Calculated properties

compound & space group & case & functional & result \\
\hline
CoPd3Ni2 & C2/m, No. 12 & -3% axial strain in the [001] direction & SevenNet-l3i5 (machine-learned potential) & energy difference ΔE with respect to the unstrained lattice 5.665 meV atom⁻¹; uniaxial stress (tension positive) -4.239 GPa \\
sphalerite (ZnS) & - & +0.5% biaxial strain parallel to (111) & DFT-LDA & energy difference ΔE with respect to the unstrained lattice 0.509 meV atom⁻¹; average in-plane stress (tensile positive) 0.860 GPa \\
La3Tl & Pm-3m, No. 221 & -2.4% biaxial strain parallel to (001) & CHGNet 0.3.0 (machine-learned potential) & energy difference ΔE with respect to the unstrained lattice 1.385 meV atom⁻¹; average in-plane stress (tensile positive) -0.349 GPa \\
AsTe & Fm-3m, No. 225 & +0.5% biaxial strain parallel to (001) & SevenNet-l3i5 (machine-learned potential) & energy difference ΔE with respect to the unstrained lattice 0.665 meV atom⁻¹; average in-plane stress (tensile positive) 0.815 GPa \\